First-principles data

LDA run on CoTe₂ (#164), freestanding sheet, 2 monolayers finished: DOS near EF (about ±0.2 eV) = 0.607 states/eV per atom
PBE run on AsGaInSb(11-20) (#156), slab thickness = 8.7 Å finished: ionization potential = 4.89 eV
SevenNet-l3i5 (machine-learned potential) run on GeLiO₅Ta (#62) finished: polycrystalline shear modulus in the Voigt-Reuss-Hill approximation = 48.66 GPa, VRH-averaged elastic modulus E = 126.0 GPa, highest phonon frequency at q = 0 for the cell used in the calculation = 919.2 1/cm
PBE+D3(BJ) run on W2Mo2S5Se3 (Pm), neutral Mo-on-W antisite (next to 4 S and 2 Se), 24-atom cell finished: average nearest-neighbor outward relaxation at the defect site = -0.002 Å, maximum displacement of a host atom from its unrelaxed position = 0.007 Å